formula & case & theory & elastic strain energy [meV per atom] & mean in-plane stress (σ$_{xx}$ + σ$_{yy}$)/2 (negative in compression) [N/m] \\
\hline
Bi$_2$O$_2$ClBr & freestanding sheet, ε$_{biax}$ = -2% in plane & LDA & 8.730 & -2.942 \\